NiTa$_{3}$S$_{6}$ (nickel tantalum sulfide) in No. 182
functional: r2SCAN+rVV10
volume: 17 Å³/atom

Ti$_{3}$SiC$_{4}$ in No. 71
functional: r2SCAN
shear modulus: 160 GPa
Young's modulus: 397 GPa

alpha-FeSO4 in Cmcm
functional: PBE
formation energy: -1.2 eV/atom
experimental value: formation enthalpy -928.85 kJ/mol (298 K)

Si2NF5 in P21
functional: r2SCAN+rVV10
net magnetic moment: 0.0 μB/atom

2H-MoSe$_{2}$
functional: HSE06
calculated least direct gap: 1.82 eV
experimental value: smallest direct gap 1.42 eV (bulk)

MnVSe2 in Pnnm
functional: r2SCAN
largest atomic moment: 4.30 μB
magnetisation: 0.00 T
lead of parallel spins over the best other order: -157 meV per magnetic atom

Na$_{2}$Al$_{2}$As$_{2}$O$_{7}$ in No. 164
functional: r2SCAN+rVV10
formation energy: -2.3 eV/atom

ScFeCo4 in F-43m
functional: r2SCAN
net magnetic moment: 1.5 μB/atom

RbTi(CO$_{3}$)$_{2}$ in No. 166
functional: r2SCAN+rVV10
volume: 13 Å³/atom

NaNi$_{2}$O$_{4}$ (sodium nickel oxide) in No. 166, species: O2
functional: r2SCAN
energy to give off O2: 1.44 eV per molecule
mass that the first step gives off as O2: 2.7 %

BaHgZnSb$_{2}$ (barium mercury zinc antimonide) in No. 62
functional: r2SCAN
volume: 30 Å³/atom

Hg$_{3}$Te$_{2}$Cl$_{2}$ in No. 199
functional: r2SCAN+rVV10
density: 7.63 g/cm³
energy above competing phases: -59 meV/atom
cohesive energy: 1.96 eV/atom
experimental value: density 7.12 g/cm³ (powder)

BiMn$_{2}$O$_{2}$(PO$_{4}$) in No. 62
functional: r2SCAN+U
density: 5.60 g/cm³
energy above competing phases: -13 meV/atom

K$_{3}$Mn$_{2}$Si$_{2}$O$_{8}$ in No. 3
functional: PBE
formation energy: -2.1 eV/atom

LiTaOF$_{4}$ in No. 5
functional: r2SCAN+rVV10
bulk modulus: 36 GPa

MnHf$_{3}$N$_{3}$ (manganese hafnium nitride) in No. 123
functional: r2SCAN
density: 12.60 g/cm³
energy above competing phases: 19 meV/atom
cohesive energy: 6.86 eV/atom
states at Fermi level: 0.30 per eV per atom

TiTaB$_{6}$ (titanium tantalum boride) in No. 8
functional: r2SCAN
net magnetic moment: 0.0 μB/atom

SrCu$_{2}$(BO$_{3}$)$_{2}$ in No. 121
functional: a study of an altermagnet's splitting in HSE06 (with r2SCAN's k-mesh correction)
remark: from a coarse k-mesh
mean altermagnetic splitting in HSE06: 0.005 eV

ScF$_{3}$ (scandium fluoride) in No. 164
functional: r2SCAN
calculated band gap: 6.3 eV

LaPtAu in P63/mmc
functional: r2SCAN
volume: 23 Å³/atom

CaTa$_{2}$O$_{4}$ (calcium tantalum oxide) in No. 26
functional: r2SCAN
calculated band gap: 1.6 eV

CsTaF$_{6}$ (cesium tantalum fluoride) in No. 148
functional: PBE0
calculated band gap: 9.5 eV

stillwellite-type SrBPO$_{5}$
functional: r2SCAN
net magnetic moment: 0.0 μB/atom

K$_{2}$TlBiCl$_{6}$ (potassium thallium bismuth chloride) in No. 14
functional: r2SCAN+rVV10
volume: 31 Å³/atom

Li$_{3}$AgS$_{2}$ (lithium silver sulfide) in No. 132
functional: r2SCAN
volume: 18 Å³/atom

KAgPbF$_{6}$ (potassium silver lead fluoride) in No. 146
functional: r2SCAN
volume: 19 Å³/atom

Zr-Pd-Au-Zn compound Zr$_{2}$PdAu$_{3}$Zn$_{2}$ in No. 129
functional: PBE
volume: 18 Å³/atom

RbCrH$_{3}$ (rubidium chromium hydride) in No. 194
functional: r2SCAN+rVV10
volume: 16 Å³/atom

TlMnZrF$_{7}$ (thallium manganese zirconium fluoride) in No. 63
functional: r2SCAN+U
remark: the magnetic order is undecided
net magnetic moment: 0.5 μB/atom

V$_{3}$Cr$_{2}$OsSi$_{2}$ (vanadium chromium osmium silicide) in No. 115
functional: r2SCAN
largest atomic moment: 2.15 μB
magnetisation: 0.56 T
size of the spin polarisation at Fermi level: 76 %

Zr-V-Co compound Zr$_{3}$V$_{5}$Co in No. 74
functional: r2SCAN
remark: the magnetic order is undecided
largest atomic moment: 1.17 μB
magnetisation: 0.11 T
size of the spin polarisation at Fermi level: 17 %

RbOH·3H$_{2}$O in No. 1
functional: r2SCAN+rVV10
formation energy: -1.2 eV/atom